Simulation summary

With BEEF-vdW, we obtain for CdHgGeSiP₄ in I4̄ a heat of formation of -0.05 eV per atom. With DFT-LDA, we obtain for Hg₃TeSe₂ in Pm (remark: doubtful: it includes the strain energy of another functional's geometry) a heat of formation of -0.17 eV per atom. With AM05, we obtain for tistarite (titanium(III) oxide) (remark: doubtful: it includes the strain energy of another functional's geometry) a heat of formation of -3.01 eV per atom. Measurements on Ti2O3 (R-3c) find a formation enthalpy of -1516.5 kJ/mol, or -3.1435 eV/atom. Calculations on Cd₂HgS₂Te in Imm2 with DFT (PBEsol) yield a heat of formation of -0.42 eV per atom.